Ga2O3 (bulk) (C2/m), etch reaction 1/2 Ga2O3(s) + 3 Hhfac(g) → Ga(hfac)3(g) + 1.5 H2O(g)
functional: ωB97M-V//r²SCAN+rVV10
remark: only r2SCAN+rVV10 has a lab check's verdict
ΔE_rxn per atom removed (overall reaction): -0.36 eV

N on O's site in amorphous InGaZnO4 (cooled at 270 K/ps), Fermi level at the conduction band minimum, against ½N2 and ½O2
functional: DFT-HSE06
remark: a learned potential made the glass; not checked against measurements, and a related check on crystals missed; a single hole may be bound too weakly
standard deviation of the formation energy over sites, charge state 0: 0.21 eV

one Sb atom on defect-free freestanding single-layer 1H-TaS2
functional: rev-vdW-DF2
remark: not checked against measurements
energy barrier for passing through the monolayer from the landing site: 4.98 eV

carbon replacing one aluminum atom in the outermost layer of the (110) surface of NiAl terminated by aluminum and nickel, C displaced from the lattice site after relaxation
functional: BEEF-vdW on rescaled rev-vdW-DF2 geometries
remark: the same calculation in rev-vdW-DF2 missed its lab check on pure metals
substitutional defect formation energy (μ_C from gaseous CH4 minus 2 H2, μ_Al from bulk solid Al): 4.66 eV

Si(110) with H termination away from the reaction site, reaction AsH3(g) → AsH2* + H* (dissociative adsorption) at two top atoms that surface each other across a trough (bare Si and bare Si), A = 1.25 nm² per surface cell
functional: HSE06-D3(BJ)//r²SCAN+rVV10
remark: not checked against measurements
adsorption energy of the reactant before it reacts (negative values mean binding): -0.37 eV
overall reaction energy, from the separated reactants to the product: -2.81 eV

RhCl(PF3)2(ads) on RhAl(110) with Al/Rh termination
functional: r²SCAN+rVV10//rev-vdW-DF2
remark: the same calculation in rev-vdW-DF2 missed its lab check; some starts fell apart, so it may be short-lived
adsorption energy, with more negative values meaning stronger binding: -3.34 eV
ΔE_f (vs. Rh(s), HCl(g), HF(g), PH3(g), H2(g)): -6.49 eV

reactant complex of the gas-phase protolysis MoO2Br2 + HN(CH3)2 → MoO2(N(CH3)2)Br + HBr, calculated as a singlet
functional: PBE0-D3(BJ)//ωB97X-D3(BJ)
remark: not checked against measurements
H − H(separated reactants) at 298 K: -87.0 kJ/mol

gaseous SnH3(tBu)⁺, doublet, cation of: (tert-butyl)trihydridotin
functional: ωB97X-D3(BJ)
Sn partial atomic charge (Hirshfeld): 0.60 e
partial charge (Hirshfeld) per terminal H on the central Sn: -0.03 e
Hirshfeld charge of the tBu ligand: 0.49 e
Sn Hirshfeld spin population: 0.23
Hirshfeld N_α − N_β for each terminal H on the central Sn: 0.02
Hirshfeld spin population on the tert-butyl ligand: 0.71